DFT results

formula  system  method  remark  ground-state Bader charge of W [e]  final-state Bader charge of W, including the core-hole charge [e]
adsorbate-free W(110)  surface W atom (bonded to H and 10 W, and to C and Hf of the adsorbate; 0.1 Å above the adsorbate-free surface's top heavy atom) beside reacted HfCp2Cl2 (split into C10H9ClHf (on W), H (on W) and Cl (on W)), at a coverage of 0.88/nm²  r2SCAN on r2SCAN+rVV10 geometries  other products may be lower  0.25  -0.34